Calculated properties

HISS predicts that Hf2AuB2 (#65) has a density of states within about 0.2 eV of the Fermi energy of 0.310 states/eV per atom.
DFT-r2SCAN predicts that CaCdF4 (P4/mmm) (1 + 1 superlattice) has a formation enthalpy of -3.4 eV/atom.
HLE17 gives MgCd2HgSe4 (#121) a conduction-band effective mass of 0.16 m₀.
WC predicts that Y2SSe2 (#71) (-1.5% biaxial strain in the (100) plane) has a calculated band gap of 0.9 eV.
DFT-PBEsol gives MnCoPtNi (#2) a volume of 12 Å³ per atom.
DD-RSH-CAM gives TiSi3C4 (#156) (+2.4% uniaxial strain along [0001], other dimensions held) a calculated min. direct gap of 2.138 eV.
DFT-r2SCAN predicts that PtAu2Zn (P4/mmm) has a volume of 16 Å³ per atom.
N12 predicts that Ta2RuAl3 (R-3m) has a frequency of the lowest Γ-point optical mode (negative values denote imaginary frequencies) of 121.0 cm-1.
DFT-PBEsol predicts that CsYIn2Br6 (#146) has a conduction-band effective mass of 2.51 m₀.
AFQMC predicts that bismuth selenobromide (#11) has an energy of cohesion of 2.810 eV/atom.
SCAN gives HfTiNi3W (R3m) a density of states within about 0.4 eV of the Fermi energy of 1.102 states/eV per atom.
DFT-r2SCAN predicts that nickel monoboride (#63) has a density of states within about 0.2 eV of the Fermi energy of 0.270 states/eV per atom and an average Fermi velocity of 4.831 10⁵ m/s.